[transition-state theory on HSE06-D3(BJ)//r2SCAN+rVV10] unpassivated, adsorbate-free Si(001) surface, 2×1, reaction SiH3Cl(g) → SiH2Cl* + H* (dissociative adsorption; SiH2Cl goes to the Ge atom and H to the Si atom) at the two atoms of one dimer (bare Si and bare Ge), A = 2.36 nm² per surface cell (remark: r2SCAN+rVV10 missed its lab check on barriers): log10 of the rate constant of crossing the barrier in s⁻¹ (from the adsorbed state, 800 °C) = 10.8, log10 of the rate constant of crossing the barrier in s⁻¹ (from the adsorbed state, 1000 °C) = 11.1
[transition-state theory on ωB97M-V//r2SCAN+rVV10 with a CCSD(T) cluster correction] α-cristobalite SiO2(101) with 4.9 single silanols per nm², reaction O-AlMeCl* + H2O + H2O → O-AlCl(OH)* + CH4 + H2O (co-reactant's ligand exchange; following O-H* + AlMe2Cl → O-AlMeCl* + CH4; the grafted Al is bonded to one O and one OH of the surface), 1.63 nm² cell (remark: r2SCAN+rVV10 missed its lab check on barriers): log10 of the rate constant of crossing the barrier in s⁻¹ (from the adsorbed state, 100 °C) = -3.3, log10 of the rate constant of crossing the barrier in s⁻¹ (from the adsorbed state, 200 °C) = -0.1, log10 of the rate constant of crossing the barrier in s⁻¹ (from the adsorbed state, 300 °C) = 2.0, log10 of the rate constant of crossing the barrier in s⁻¹ (from the adsorbed state, 400 °C) = 3.5
[transition-state theory on HSE06-D3(BJ)//r2SCAN+rVV10] otherwise H-terminated Si(001)-(2×1), reaction SiH2CH3* + H* → SiH2* + CH4(g) (elimination from an adsorbed fragment; the group's CH3 leaves with the other site's H) at neighbouring atoms of two dimers in one row (Si-SiH2CH3 and Si-H), A = 2.36 nm² per surface cell (remark: not checked against measurements): log10 of the rate constant of crossing the barrier in s⁻¹ (400 °C) = -8.3, log10 of the rate constant of crossing the barrier in s⁻¹ (600 °C) = -3.5, log10 of the rate constant of crossing the barrier in s⁻¹ (800 °C) = -0.4, log10 of the rate constant of crossing the barrier in s⁻¹ (1000 °C) = 1.6